Calculations on the point defect S_N in C9H7AgN2 (No. 4) (Wyck. 2a, frac. coords. 0.02 0.51 0.29) with r²SCAN+rVV10 with HSE06 band edges yield a zero phonon line (hole capture at charge 0) of 1.89 eV, a relaxation energy (hole capture at charge 0) of 0.29 eV, a mean phonon energy (hole capture at charge 0) of 103 meV, an emission peak if radiative (hole capture at charge 0) of 1.60 eV and an emission width at 300 K (hole capture at charge 0) of 0.42 eV. Calculations on the Mössbauer signal from 193Ir nuclei in Sr2Ir2Zn (No. 71) with r2SCAN yield a quadrupole splitting (Ir) of -3.16 mm/s, a field gradient Vzz (Ir) of -18.7 ×10²¹ V/m² and a field gradient's asymmetry (Ir) of 0.77. Calculations on n-type carriers in LaAgTeS (No. 166) with HSE06 + spin-orbit coupling yield a Seebeck coefficient at 600 K (doping 1e+18 per cm³) of -660 μV/K, a Seebeck coefficient at 600 K (doping 1e+19 per cm³) of -462 μV/K, a Seebeck coefficient at 600 K (doping 1e+20 per cm³) of -266 μV/K and a Seebeck coefficient at 600 K (doping 1e+21 per cm³) of -104 μV/K. With r2SCAN, we obtain for La6In2C (Fm-3m) a theoretical band gap of 0.00 eV.